First-principles data

Within rev-vdW-DF2, Co(iPr-amd)2 adsorbed on Co/Si-terminated CoSi(100) precovered with 10.2 H per nm² (1.56 nm² cell, iPr-amd: N,N'-diisopropylacetamidinate) (remark: close to its periodic image, so may depend on the cell's size) is found to have a d_min(Co–Si), adsorbate Co to surface Si of 2.24 angstrom, a shortest adsorbate-surface Co-Co bond length of 2.50 angstrom, a d_min(N–Si), adsorbate N to surface Si of 1.88 angstrom, a d_min(N–Co), adsorbate N to surface Co of 2.00 angstrom, a longest C-C bond length in the adsorbate of 1.54 angstrom and a maximum C–N bond distance in the adsorbate of 1.51 angstrom.